DFT results

tetragonal AgCu2S4Si in I-42m, no. 121 | r2SCAN | resistivity–mean free path product along the worst axis 33.5 ×10⁻¹⁶ Ω m² | spin polarization of the current -43 %
orthorhombic Au7Cu2Pd3 in Fmmm, no. 69 | r2SCAN | resistivity–mean free path product along the worst axis 11.3 ×10⁻¹⁶ Ω m²
monoclinic Cu2La8Pd in C2/m, no. 12 | r2SCAN | resistivity–mean free path product along the worst axis 38.9 ×10⁻¹⁶ Ω m²
trigonal Cu2MgP2 in P-3m1, no. 164 | r2SCAN | resistivity–mean free path product along the worst axis 20.4 ×10⁻¹⁶ Ω m²
Ni3Sb2 in Ibam | r2SCAN | resistivity–mean free path product along the worst axis 18.8 ×10⁻¹⁶ Ω m²
orthorhombic CoMgNi in Imma, no. 74 | r2SCAN | resistivity–mean free path product along the worst axis 14.0 ×10⁻¹⁶ Ω m² | spin polarization of the current 51 %
hexagonal Hf5NSn3 in P63/mcm, no. 193 | r2SCAN | resistivity–mean free path product along the worst axis 36.1 ×10⁻¹⁶ Ω m²
VCo2Pt6 in C2/m | r2SCAN | resistivity–mean free path product along the worst axis 15.9 ×10⁻¹⁶ Ω m² | spin polarization of the current 4 %
hexagonal Mg4Y3 in P63/m, no. 176 | r2SCAN | resistivity–mean free path product along the worst axis 33.4 ×10⁻¹⁶ Ω m² | spin polarization of the current -8 %
hexagonal B2BaPt6 in P6/mmm, no. 191 | r2SCAN | resistivity–mean free path product along the worst axis 18.7 ×10⁻¹⁶ Ω m²
rhombohedral Ag8BiCa3 in R3m, no. 160 | r2SCAN | resistivity–mean free path product along the worst axis 29.9 ×10⁻¹⁶ Ω m²
rhombohedral Ca4N8Th3U in R-3m, no. 166 | r2SCAN | resistivity–mean free path product along the worst axis 58.5 ×10⁻¹⁶ Ω m² | spin polarization of the current 18 %
orthorhombic Ga2InSn in Cmcm, no. 63 | r2SCAN | resistivity–mean free path product along the worst axis 12.0 ×10⁻¹⁶ Ω m²
tetragonal Ru2V2Y in I4/mmm, no. 139 | r2SCAN | resistivity–mean free path product along the worst axis 17.5 ×10⁻¹⁶ Ω m²
orthorhombic Mg5Tl2 in Ibam, no. 72 | r2SCAN | resistivity–mean free path product along the worst axis 17.5 ×10⁻¹⁶ Ω m²
rhombohedral PRh2Sr3 in R-3c, no. 167 | r2SCAN | resistivity–mean free path product along the worst axis 124 ×10⁻¹⁶ Ω m²
orthorhombic Ag3Sc3Zr2 in Immm, no. 71 | r2SCAN | resistivity–mean free path product along the worst axis 17.5 ×10⁻¹⁶ Ω m²
hexagonal Co3Ir3Nb2 in P-6m2, no. 187 | r2SCAN | resistivity–mean free path product along the worst axis 20.2 ×10⁻¹⁶ Ω m²
hexagonal B4YZr in P6/mmm, no. 191 | r2SCAN | resistivity–mean free path product along the worst axis 15.6 ×10⁻¹⁶ Ω m²
rhombohedral GaNTi6 in R-3, no. 148 | r2SCAN | resistivity–mean free path product along the worst axis 28.1 ×10⁻¹⁶ Ω m²
orthorhombic FeGa4RhY2 in Amm2, no. 38 | r2SCAN | resistivity–mean free path product along the worst axis 42.9 ×10⁻¹⁶ Ω m²
orthorhombic CuLi7Si2 in Pnma, no. 62 | r2SCAN | resistivity–mean free path product along the worst axis 83.9 ×10⁻¹⁶ Ω m²
monoclinic NbO6SnYb2 in C2/m, no. 12 | r2SCAN | resistivity–mean free path product along the worst axis 242 ×10⁻¹⁶ Ω m² | spin polarization of the current -100 %
rhombohedral As2HfRa in R-3m, no. 166 | r²SCAN+rVV10 | resistivity–mean free path product along the worst axis 84.8 ×10⁻¹⁶ Ω m²